First-principles data

Task: estimate the DD-r2SCAN result for scandium at the silicon position in alpha-quartz SiO<sub>2</sub> (#154) (μ<sub>tot</sub>(q = +1) = 2 μB, μ<sub>tot</sub>(q = 0) = 1 μB, q = +1 in a metastable atomic configuration) (remark: the same atoms are lower as another defect).
Answer: ΔQ in the one-dimensional configuration coordinate diagram (+1/0) 1.96 amu^½ Å and ΔR<sub>max</sub> between charge states +1 and 0 0.18 Å